MnAl2TiO6 (space group R3) | HSE06 | calculated electronic band gap: 3.5 eV
Cs3Li2ScBr8 (space group P-3m1, No. 164) | r²SCAN with spin–orbit coupling | valence-band spin-splitting energy: 0.00 meV | linear-in-k valence-band spin-splitting parameter: 0.00 eV Å | conduction-band spin splitting Δ_c: 0.00 meV | SOC-induced spin-splitting parameter α (conduction band): 0.00 eV Å
Y3RhPd2Sn3 (space group P-62m, No. 189) | r2SCAN | E_form: -1.0 eV per atom
C25H24AgN8O3P (space group P1, No. 1) | r²SCAN+rVV10 | calculated electronic band gap: 3.6 eV
NaPd6InO8 (space group Pm-3, No. 200) | r2SCAN | partial DOS of Pd 4d states at E_F per eV and Pd atom: 0.31 | partial DOS of In 5s states at E_F per eV and In atom: 0.00 | partial DOS of In 5p states at E_F per eV and In atom: 0.00 | partial DOS of O 2p states at E_F per eV and O atom: 0.057
Tl3PaU2Te6 (space group C2/m, No. 12) | r²SCAN+rVV10 | largest on-site spin moment (sphere-integrated): 2.76 Bohr magnetons
Ge2MoO6 (space group C2/c, No. 15) | r²SCAN+U | band gap pressure coefficient: 31.3 meV/GPa | calculated ∂E_g/∂(ln V): -2.53 eV | fractional change in magnetic moment per fractional change in volume: 0.09 | bulk modulus under hydrostatic loading: 80.8 GPa
MnCoIr2 (space group I-4m2, No. 119) | r2SCAN | partial DOS of Mn 3d states at E_F per eV and Mn atom: 0.51 | partial DOS of Co 3d states at E_F per eV and Co atom: 1.30 | partial DOS of Ir 5d states at E_F per eV and Ir atom: 0.90
Tl2MgMnCl6 (space group P21/c, No. 14) | r²SCAN+U+rVV10 | volume: 24 Å³/atom
MgAg6Ga4 (space group P-6m2) | r2SCAN | unscreened Drude plasma energy: 6.72 eV | smallest eigenvalue of the unscreened plasma frequency tensor: 6.48 eV | energy of the lowest-lying plasmon: 11.07 eV | localized surface plasmon resonance quality factor −ε_1/ε_2 at 633 nm: 1.1 | total solar absorptance of an opaque surface: 24 % | light transmittance τ_v of a 10 nm layer: 27 %
AgCrZrS4 (space group Imma, No. 74) | r2SCAN | band gap pressure coefficient: -28.5 meV/GPa | calculated ∂E_g/∂(ln V): 2.25 eV | calculated dE_g^dir/d ln V: 2.25 eV | fractional change in magnetic moment per fractional change in volume: 0.42 | bulk modulus under hydrostatic loading: 79.0 GPa
CaPdAl (space group Imma) | r2SCAN | V_zz(Ca): 0.54 ×10²¹ V/m² | electric field gradient asymmetry η at the calcium nucleus: 0.18 | Ca NQCC (absolute value): 0.529 MHz | highest ν_NQR(Ca): 0.113 MHz | V_zz(Pd): -5.76 ×10²¹ V/m² | electric field gradient asymmetry η at the palladium nucleus: 0.89